HfTi7C2N2 (space group Pmm2), neutral N-on-C antisite (site 1 of 2), 36-atom cell / HISS / near-Fermi-level density of states (DOS, window half-width ≈ 0.4 eV) 0.373 states/eV per atom
Hf3Ta3V2Zr (space group R3, #146) / DFT (LDA) / near-Fermi-level density of states (DOS, window half-width ≈ 0.4 eV) 1.309 states/eV per atom
CaGaIr2Y (space group C2, #5), neutral vacancy on the gallium sublattice, 35-atom supercell / optPBE-vdW / near-Fermi-level density of states (DOS, window half-width ≈ 0.4 eV) 0.481 states/eV per atom
Ge4Pt3Sr2Zn (space group P-4m2, #115), cobalt dopant on a platinum site (4-fold site), 16.7% Co doping / optPBE-vdW / near-Fermi-level density of states (DOS, window half-width ≈ 0.4 eV) 0.517 states/eV per atom
Y2RhPt5 (space group Pbam), neutral H interstitial, 32-atom cell / N12 / near-Fermi-level density of states (DOS, window half-width ≈ 0.4 eV) 0.758 states/eV per atom
Sc4RhPd2In (space group R-3m) / EV93 / near-Fermi-level density of states (DOS, window half-width ≈ 0.4 eV) 0.670 states/eV per atom
HfS2SnTe2 (space group P3m1, #156), neutral vacancy on the tin sublattice (next to 6 S), 36-atom supercell / rVV10 / near-Fermi-level density of states (DOS, window half-width ≈ 0.4 eV) 0.643 states/eV per atom
TaMo3Se6Te2 (space group P-6m2) / DFT-r2SCAN / near-Fermi-level density of states (DOS, window half-width ≈ 0.4 eV) 0.263 states/eV per atom